Relaxed structures from a DFT study of Hf on Si's site at the Lomer edge dislocation in Si (Fd-3m)

They can include metastable forms and reference structures, such as a clean host or a free molecule. Learned potentials proposed many of the starting structures, and made any amorphous part.

The defect in the dipole's cell (HfSi559, charge -2), relaxed in r2SCAN:
560
Lattice="19.118 -19.3038 -1.9265 19.1181 19.3038 1.9234 0 0 15.3992" pbc="T T T"
Si 19.191 -17.246 -0.002
Si 21.211 -15.865 -0.004
Si 17.375 -15.843 -0.003
Si 15.894 -11.676 -0.003
Si 19.631 -11.736 -0.004
Si 23.474 -11.732 -0.005
Si 12.115 -11.566 -0.003
Si 25.456 -10.368 -0.004
Si 14.043 -10.299 -0.003
Si 17.787 -10.312 -0.004
Si 21.558 -10.343 -0.006
Si 8.281 -6.469 0
Si 12.127 -6.469 -0.001
Si 15.844 -6.301 -0.002
Si 19.562 -6.171 -0.006
Si 23.415 -6.154 -0.006
Si 31.281 -6.051 -0.001
Si 27.359 -6.042 -0.005
Si 10.204 -5.236 0
Si 6.498 -5.019 -0.001
Si 13.913 -5.018 -0.001
Si 17.603 -4.808 -0.005
Si 21.43 -4.776 -0.005
Si 25.312 -4.732 -0.006
Si 33.335 -4.741 0
Si 29.331 -4.591 -0.002
Si 9.022 -1.237 -0.001
Si 11.408 -1.238 0.002
Si 5.416 -0.762 0
Si 15.018 -0.753 -0.003
Si 26.786 -0.78 -0.002
Si 1.541 -0.706 0
Si 18.935 -0.66 -0.003
Si 35.902 -0.667 -0.001
Si 31.956 -0.563 -0.002
Si 23.065 -0.37 -0.006
Si 18.846 -18.591 1.923
Si 17.575 -14.485 1.921
Si 21.395 -14.494 1.921
Si 19.53 -13.106 1.92
Si 23.399 -13.135 1.919
Si 15.822 -12.99 1.923
Si 10.193 -9.018 1.92
Si 14.054 -9.01 1.921
Si 17.796 -8.972 1.92
Si 21.563 -8.95 1.917
Si 25.455 -8.935 1.92
Si 29.314 -8.933 1.923
Si 12.127 -7.75 1.921
Si 8.264 -7.746 1.924
Si 15.9 -7.619 1.921
Si 23.483 -7.563 1.916
Si 19.646 -7.548 1.915
Si 27.385 -7.489 1.921
Si 10.211 -3.989 1.924
Si 6.596 -3.715 1.923
Si 13.831 -3.712 1.923
Si 17.432 -3.443 1.914
Si 21.294 -3.366 1.892
Si 25.193 -3.345 1.929
Si 33.468 -3.344 1.926
Si 8.521 -2.474 1.923
Si 11.902 -2.475 1.926
Si 4.993 -2.096 1.925
Si 15.436 -2.09 1.921
Si 19.245 -2.027 1.912
Si 35.57 -2.021 1.924
Si 23.147 -1.923 1.858
Si 31.57 -1.909 1.931
Si 7.945 1.898 1.924
Si 12.459 1.894 1.924
Si 3.937 2.025 1.924
Si 16.444 2.023 1.924
Si 20.276 2.057 1.915
Si 34.501 2.098 1.921
Si 27.559 2.386 1.893
Si 30.969 2.485 1.932
Si 10.202 3.111 1.925
Si 6.046 3.343 1.922
Si 14.345 3.351 1.928
Si 18.272 3.451 1.928
Si 25.608 3.656 1.929
Si 32.901 3.724 1.925
Si 29.231 3.951 1.9
Si 8.26 7.482 1.923
Si 12.128 7.48 1.926
Si 16.027 7.572 1.929
Si 19.853 7.586 1.931
Si 23.603 7.623 1.924
Si 27.361 7.732 1.917
Si 10.197 8.926 1.925
Si 14.053 8.935 1.928
Si 17.935 8.975 1.929
Si 21.714 8.989 1.925
Si 25.447 9.01 1.923
Si 29.298 8.999 1.918
Si 23.685 13 1.924
Si 16.109 13.141 1.928
Si 19.977 13.113 1.926
Si 18.112 14.5 1.926
Si 21.93 14.492 1.924
Si 29.356 -3.168 1.954
Si 27.152 -1.983 1.964
Si 21.994 3.566 1.98
Si 23.859 2.141 2.091
Si 19.198 -17.247 3.848
Si 21.216 -15.865 3.846
Si 17.387 -15.841 3.847
Si 15.896 -11.676 3.848
Si 19.631 -11.736 3.844
Si 23.474 -11.732 3.844
Si 12.114 -11.573 3.84
Si 25.455 -10.369 3.844
Si 14.041 -10.303 3.843
Si 17.788 -10.312 3.845
Si 21.558 -10.343 3.842
Si 8.283 -6.47 3.849
Si 12.126 -6.472 3.847
Si 15.845 -6.302 3.845
Si 19.566 -6.166 3.831
Si 23.408 -6.164 3.842
Si 27.358 -6.05 3.849
Si 10.205 -5.237 3.849
Si 6.499 -5.019 3.848
Si 13.912 -5.02 3.847
Si 17.604 -4.806 3.839
Si 21.435 -4.767 3.819
Si 25.305 -4.751 3.844
Si 9.017 -1.24 3.849
Si 5.416 -0.762 3.85
Si 14.995 -0.761 3.846
Si 18.86 -0.701 3.844
Si 22.719 -0.675 3.84
Si 35.901 -0.666 3.848
Si 26.663 -0.577 3.84
Si 31.956 -0.548 3.849
Si 7.553 0.546 3.849
Si 12.863 0.546 3.85
Si 3.606 0.671 3.849
Si 16.803 0.673 3.849
Si 20.669 0.719 3.843
Si 34.089 0.765 3.848
Si 10.195 4.572 3.85
Si 6.174 4.741 3.847
Si 25.59 4.996 3.846
Si 33.01 5.024 3.849
Si 29.279 5.207 3.831
Si 8.237 6.034 3.848
Si 23.667 6.306 3.846
Si 31.206 6.448 3.836
Si 27.368 6.456 3.843
Si 21.722 10.326 3.85
Si 25.456 10.296 3.848
Si 23.613 11.686 3.848
Si 22.123 15.849 3.849
Si 20.311 17.254 3.848
Si 31.287 -6.06 3.86
Si 33.334 -4.741 3.851
Si 29.338 -4.614 3.866
Si 11.401 -1.241 3.851
Si 1.54 -0.706 3.85
Si 24.52 0.758 3.9
Si 28.103 1.218 3.853
Si 30.487 1.235 3.85
Si 14.211 4.744 3.853
Si 18.093 4.818 3.855
Si 21.86 4.883 3.898
Si 12.157 6.034 3.852
Si 16.1 6.172 3.855
Si 19.926 6.245 3.872
Si 14.055 10.366 3.853
Si 17.945 10.36 3.855
Si 16.029 11.741 3.853
Si 19.875 11.746 3.851
Si 12.135 11.81 3.853
Si 18.296 15.871 3.851
Si 18.848 -18.591 5.773
Si 17.579 -14.483 5.772
Si 21.396 -14.493 5.771
Si 19.532 -13.104 5.77
Si 23.399 -13.135 5.769
Si 15.825 -12.99 5.774
Si 10.194 -9.02 5.774
Si 14.05 -9.017 5.772
Si 17.798 -8.969 5.766
Si 21.559 -8.953 5.767
Si 25.452 -8.937 5.77
Si 29.312 -8.936 5.774
Si 12.128 -7.751 5.773
Si 8.267 -7.746 5.774
Si 15.897 -7.622 5.77
Si 23.477 -7.568 5.767
Si 19.647 -7.544 5.759
Si 27.382 -7.493 5.773
Si 10.206 -3.991 5.774
Si 6.592 -3.717 5.774
Si 13.822 -3.717 5.774
Si 17.411 -3.456 5.768
Si 21.228 -3.435 5.767
Si 25.161 -3.357 5.767
Si 33.459 -3.341 5.775
Si 29.312 -3.128 5.772
Si 8.517 -2.475 5.774
Si 11.896 -2.477 5.776
Si 4.991 -2.096 5.775
Si 15.423 -2.094 5.772
Si 19.218 -2.043 5.771
Si 23.066 -2.019 5.77
Si 35.565 -2.02 5.773
Si 27.057 -1.913 5.774
Si 31.56 -1.9 5.774
Si 7.946 1.897 5.774
Si 12.46 1.894 5.775
Si 3.941 2.025 5.774
Si 16.453 2.02 5.775
Si 20.298 2.048 5.773
Si 24.084 2.091 5.8
Si 34.518 2.1 5.772
Si 27.609 2.464 5.774
Si 30.992 2.475 5.772
Si 10.203 3.111 5.775
Si 6.049 3.343 5.772
Si 14.351 3.348 5.778
Si 18.288 3.444 5.777
Si 22.095 3.469 5.78
Si 25.685 3.706 5.78
Si 32.916 3.719 5.772
Si 29.295 3.981 5.772
Si 8.26 7.482 5.772
Si 12.128 7.479 5.776
Si 16.028 7.571 5.78
Si 19.852 7.594 5.794
Si 23.613 7.623 5.773
Si 27.37 7.739 5.769
Si 10.197 8.924 5.775
Si 14.053 8.933 5.778
Si 17.933 8.979 5.786
Si 21.72 8.987 5.774
Si 25.453 9.013 5.774
Si 29.305 9.004 5.768
Si 23.687 13.001 5.773
Si 16.108 13.144 5.777
Si 19.978 13.113 5.776
Si 18.112 14.5 5.776
Si 21.931 14.492 5.774
Si 19.198 -17.246 7.698
Si 21.216 -15.864 7.696
Si 17.387 -15.841 7.697
Si 15.899 -11.671 7.698
Si 19.63 -11.735 7.696
Si 23.472 -11.732 7.694
Si 12.116 -11.571 7.707
Si 25.453 -10.369 7.695
Si 14.043 -10.3 7.702
Si 17.792 -10.304 7.696
Si 21.556 -10.342 7.694
Si 8.28 -6.47 7.7
Si 12.123 -6.474 7.7
Si 15.838 -6.307 7.697
Si 19.546 -6.19 7.693
Si 23.401 -6.17 7.692
Si 27.35 -6.044 7.694
Si 31.273 -6.045 7.698
Si 10.203 -5.237 7.7
Si 6.497 -5.019 7.699
Si 13.908 -5.022 7.699
Si 17.595 -4.813 7.694
Si 21.411 -4.803 7.694
Si 25.295 -4.748 7.693
Si 33.329 -4.738 7.7
Si 29.314 -4.584 7.696
Si 9.016 -1.241 7.699
Si 11.399 -1.241 7.701
Si 5.415 -0.762 7.699
Si 14.993 -0.761 7.697
Si 1.541 -0.706 7.7
Si 18.855 -0.705 7.697
Si 22.72 -0.67 7.693
Si 35.902 -0.666 7.698
Si 26.655 -0.561 7.696
Si 31.957 -0.548 7.698
Si 7.553 0.546 7.699
Si 12.861 0.546 7.7
Si 3.606 0.671 7.698
Si 16.802 0.671 7.702
Si 20.669 0.71 7.699
Si 24.53 0.756 7.7
Si 34.093 0.765 7.697
Si 28.114 1.226 7.696
Si 30.496 1.24 7.698
Si 10.197 4.572 7.7
Si 6.174 4.741 7.697
Si 14.216 4.742 7.703
Si 18.101 4.812 7.702
Si 21.908 4.824 7.702
Si 25.597 5.025 7.697
Si 33.013 5.023 7.698
Si 29.302 5.231 7.697
Si 8.237 6.034 7.698
Si 12.159 6.033 7.702
Si 16.106 6.169 7.703
Si 19.959 6.207 7.703
Si 23.668 6.31 7.699
Si 27.383 6.468 7.698
Si 31.224 6.466 7.697
Si 21.728 10.324 7.699
Si 25.459 10.299 7.698
Si 14.057 10.362 7.705
Si 17.939 10.371 7.702
Si 16.024 11.748 7.702
Si 19.878 11.745 7.7
Si 23.616 11.688 7.698
Si 12.137 11.804 7.707
Si 22.12 15.849 7.699
Si 18.291 15.872 7.701
Si 20.308 17.254 7.698
Si 18.846 -18.591 9.623
Si 17.575 -14.484 9.623
Si 21.395 -14.493 9.621
Si 19.529 -13.104 9.621
Si 23.398 -13.135 9.62
Si 15.823 -12.988 9.622
Si 10.193 -9.018 9.629
Si 14.054 -9.009 9.626
Si 17.798 -8.969 9.627
Si 21.559 -8.952 9.62
Si 25.451 -8.937 9.62
Si 29.312 -8.935 9.621
Si 8.264 -7.746 9.626
Si 12.127 -7.749 9.627
Si 15.901 -7.617 9.626
Si 23.477 -7.567 9.621
Si 19.646 -7.544 9.629
Si 27.381 -7.492 9.619
Si 10.206 -3.99 9.625
Si 6.592 -3.716 9.624
Si 13.823 -3.715 9.624
Si 17.411 -3.456 9.62
Si 21.228 -3.435 9.619
Si 25.161 -3.357 9.617
Si 33.459 -3.341 9.624
Si 29.312 -3.128 9.621
Si 8.517 -2.474 9.624
Si 11.896 -2.476 9.626
Si 4.991 -2.096 9.624
Si 15.423 -2.093 9.623
Si 19.218 -2.043 9.624
Si 23.066 -2.019 9.619
Si 35.565 -2.02 9.623
Si 27.057 -1.913 9.618
Si 31.56 -1.899 9.622
Si 7.946 1.897 9.624
Si 12.46 1.894 9.625
Si 3.941 2.025 9.623
Si 16.453 2.021 9.627
Si 20.296 2.049 9.623
Si 24.085 2.091 9.599
Si 34.518 2.1 9.621
Si 27.608 2.464 9.618
Si 30.991 2.474 9.624
Si 10.203 3.111 9.626
Si 6.048 3.343 9.622
Si 14.351 3.348 9.629
Si 18.287 3.445 9.628
Si 22.095 3.468 9.624
Si 25.685 3.707 9.614
Si 32.916 3.719 9.623
Si 29.295 3.981 9.623
Si 8.258 7.481 9.623
Si 12.128 7.478 9.626
Si 16.03 7.569 9.626
Si 19.851 7.596 9.61
Si 23.613 7.623 9.625
Si 27.371 7.739 9.626
Si 10.196 8.922 9.624
Si 14.056 8.928 9.627
Si 17.933 8.979 9.619
Si 21.72 8.987 9.625
Si 25.454 9.013 9.623
Si 29.306 9.004 9.626
Si 23.685 13.001 9.624
Si 16.104 13.145 9.628
Si 19.976 13.114 9.625
Si 18.109 14.501 9.625
Si 21.929 14.492 9.624
Si 19.19 -17.246 11.548
Si 21.211 -15.865 11.545
Si 17.375 -15.842 11.547
Si 15.894 -11.676 11.549
Si 19.63 -11.736 11.547
Si 23.473 -11.732 11.545
Si 25.454 -10.368 11.546
Si 14.043 -10.299 11.549
Si 17.787 -10.312 11.549
Si 21.557 -10.342 11.546
Si 23.407 -6.163 11.544
Si 31.287 -6.06 11.537
Si 27.357 -6.049 11.541
Si 6.498 -5.018 11.55
Si 25.304 -4.748 11.544
Si 33.336 -4.743 11.546
Si 29.337 -4.612 11.528
Si 9.017 -1.24 11.549
Si 5.415 -0.762 11.549
Si 14.995 -0.76 11.547
Si 18.86 -0.7 11.549
Si 22.717 -0.675 11.547
Si 35.901 -0.667 11.548
Si 31.955 -0.548 11.547
Si 7.553 0.546 11.549
Si 3.605 0.671 11.548
Si 24.519 0.757 11.499
Si 34.089 0.765 11.545
Si 28.103 1.218 11.539
Si 30.486 1.235 11.546
Si 6.173 4.741 11.547
Si 18.092 4.818 11.548
Si 21.857 4.885 11.503
Si 25.589 4.996 11.549
Si 33.011 5.026 11.545
Si 8.236 6.034 11.549
Si 19.924 6.247 11.531
Si 21.722 10.326 11.549
Si 25.456 10.297 11.549
Si 14.057 10.362 11.548
Si 17.945 10.36 11.549
Si 16.029 11.741 11.55
Si 19.875 11.746 11.55
Si 23.613 11.686 11.549
Si 12.136 11.805 11.543
Si 22.12 15.849 11.549
Si 20.308 17.254 11.548
Si 12.115 -11.566 11.55
Si 8.281 -6.469 11.55
Si 12.127 -6.469 11.55
Si 15.846 -6.299 11.551
Si 19.566 -6.166 11.556
Si 10.204 -5.236 11.55
Si 13.913 -5.017 11.551
Si 17.605 -4.804 11.551
Si 21.434 -4.766 11.568
Si 11.401 -1.24 11.551
Si 1.54 -0.706 11.55
Si 26.663 -0.578 11.551
Si 12.863 0.546 11.551
Si 16.803 0.674 11.555
Si 20.668 0.721 11.554
Si 10.195 4.572 11.551
Si 14.211 4.744 11.553
Si 29.279 5.207 11.563
Si 12.156 6.033 11.552
Si 16.1 6.171 11.552
Si 23.666 6.305 11.551
Si 31.207 6.449 11.557
Si 27.368 6.456 11.553
Si 18.292 15.872 11.55
Si 23.851 2.143 13.304
Si 29.355 -3.166 13.44
Si 27.151 -1.981 13.43
Si 21.989 3.57 13.42
Si 18.846 -18.591 13.472
Si 17.572 -14.486 13.472
Si 21.393 -14.494 13.471
Si 19.528 -13.106 13.47
Si 23.398 -13.135 13.469
Si 15.818 -12.993 13.473
Si 10.193 -9.015 13.474
Si 14.054 -9.01 13.473
Si 17.797 -8.971 13.473
Si 21.563 -8.95 13.47
Si 25.454 -8.934 13.47
Si 29.313 -8.933 13.472
Si 8.263 -7.746 13.474
Si 12.128 -7.748 13.474
Si 15.9 -7.619 13.473
Si 23.482 -7.563 13.471
Si 19.646 -7.547 13.472
Si 27.385 -7.489 13.471
Si 10.21 -3.988 13.475
Si 6.595 -3.715 13.474
Si 13.831 -3.711 13.475
Si 17.432 -3.442 13.475
Si 21.292 -3.366 13.494
Si 25.191 -3.343 13.458
Si 33.469 -3.346 13.473
Si 8.521 -2.473 13.475
Si 11.902 -2.474 13.476
Si 4.993 -2.096 13.474
Si 15.436 -2.089 13.473
Si 19.244 -2.026 13.482
Si 35.57 -2.022 13.473
Si 23.142 -1.921 13.531
Si 31.571 -1.909 13.465
Si 7.944 1.898 13.474
Si 12.458 1.894 13.476
Si 3.937 2.025 13.473
Si 16.443 2.025 13.477
Si 20.273 2.059 13.479
Si 34.501 2.099 13.472
Si 27.558 2.386 13.499
Si 30.969 2.486 13.463
Si 10.201 3.111 13.476
Si 6.046 3.343 13.472
Si 14.345 3.351 13.48
Si 18.271 3.452 13.477
Si 25.605 3.654 13.465
Si 32.901 3.725 13.469
Si 29.231 3.951 13.494
Si 8.259 7.482 13.473
Si 12.127 7.48 13.475
Si 16.026 7.572 13.476
Si 19.853 7.586 13.473
Si 23.603 7.623 13.473
Si 27.361 7.732 13.478
Si 10.197 8.925 13.474
Si 14.052 8.934 13.476
Si 17.934 8.974 13.476
Si 21.713 8.989 13.474
Si 25.447 9.01 13.474
Si 29.298 9 13.477
Si 23.685 13 13.473
Si 16.109 13.14 13.475
Si 19.977 13.113 13.475
Si 18.112 14.5 13.475
Si 21.93 14.492 13.474
Si 7.554 0.546 15.399
Si 12.874 0.547 15.4
Si 3.606 0.671 15.398
Si 16.834 0.68 15.401
Si 20.783 0.743 15.396
Si 34.087 0.76 15.396
Si 28.156 1.082 15.396
Si 30.536 1.255 15.397
Hf 25.135 1.363 15.395
Si 10.194 4.573 15.4
Si 6.173 4.741 15.397
Si 14.209 4.746 15.403
Si 18.087 4.819 15.402
Si 21.872 4.853 15.4
Si 25.56 4.979 15.396
Si 33.004 5.022 15.397
Si 29.281 5.224 15.397
Si 8.236 6.034 15.398
Si 12.156 6.035 15.402
Si 16.097 6.174 15.403
Si 19.935 6.227 15.402
Si 23.653 6.307 15.398
Si 27.351 6.441 15.397
Si 31.211 6.457 15.396
Si 21.721 10.326 15.399
Si 25.455 10.297 15.398
Si 14.055 10.366 15.401
Si 17.944 10.361 15.402
Si 16.028 11.742 15.401
Si 19.875 11.746 15.4
Si 23.612 11.686 15.398
Si 12.135 11.81 15.399
Si 22.122 15.849 15.399
Si 18.295 15.871 15.4
Si 20.311 17.254 15.398
